{"compound": "GaIn2O6Sc", "space_group": "P-6m2", "method": "MACE-MPA-0 (machine-learned potential)", "E_form [eV per atom]": -2.27}
{"compound": "K2Pb2CS", "space_group": "P3m1", "method": "SevenNet-l3i5 (machine-learned potential)", "E_form [eV per atom]": 0.15}
{"compound": "Y2InGaS6", "space_group": "P-6m2", "method": "LDA", "E_form [eV per atom]": -1.40}
{"compound": "SnGe2S3", "space_group": "C2/m", "method": "PBE", "E_form [eV per atom]": -0.27}
{"compound": "MoRu3Si3Zr2", "space_group": "Amm2", "method": "r²SCAN", "E_form [eV per atom]": -0.79}
{"compound": "AsCoZr", "space_group": "P-42m", "method": "LDA", "remark": "doubtful: it includes the strain energy of another functional's geometry", "E_form [eV per atom]": -0.49}
{"compound": "Cu2ClI", "space_group": "P4mm", "method": "MACE-MPA-0+D3(BJ) (machine-learned potential)", "E_form [eV per atom]": -0.36}
{"compound": "InGaS3", "space_group": "R3c", "method": "PBEsol", "remark": "doubtful: it includes the strain energy of another functional's geometry", "E_form [eV per atom]": -0.55}